Computed values

Formula  Symmetry  System  Functional  Result
tetragonal MgCd4Se5  #82  -  r2SCAN + SOC  undoped Seebeck coefficient (900 K) -572 μV/K
cubic BaSe (barium selenide)  #221  -  r2SCAN+rVV10  isochoric specific heat at 298 K 0.227 J/(g K)
orthorhombic Na2CaVO(PO4)2  #62  600 K  r2SCAN+U  frequency below which heat is carried in 100 nm grains (50%) 72 cm-1; frequency below which heat is carried in 100 nm grains (90%) 257 cm-1
marcasite-type ruthenium diarsenide  #58  -  r2SCAN meta-GGA  thermal expansion at 300 K (a) 7.2 ppm/K; thermal expansion at 300 K (b) 6.8 ppm/K; thermal expansion at 300 K (c) 5.8 ppm/K
tetragonal Sm3Si6N11  #100  -  r2SCAN meta-GGA  rms displacement at 298 K (Sm, c) 0.073 Å; rms displacement at 298 K (Sm, perpendicular to c) 0.060 Å; rms displacement at 298 K (Si, c) 0.053 Å; rms displacement at 298 K (Si, perpendicular to c) 0.053 Å; rms displacement at 298 K (N, c) 0.066 Å; rms displacement at 298 K (N, perpendicular to c) 0.070 Å
tetragonal Sr3Al2O6 (tristrontium aluminate)  #139  600 K  r2SCAN meta-GGA  frequency below which heat is carried in 100 nm grains (50%) 121 cm-1; frequency below which heat is carried in 100 nm grains (90%) 461 cm-1
tetragonal Ba2MnO4  #139  300 K  r2SCAN+U  lattice thermal conductivity (a) 7.4 W/(m K); lattice thermal conductivity (b) 7.4 W/(m K); lattice thermal conductivity (c) 2.9 W/(m K)
AuAl5Te8  P-42m  at 600 K  r2SCAN+rVV10  frequency below which heat is carried (50%) 53 cm-1; frequency below which heat is carried (90%) 244 cm-1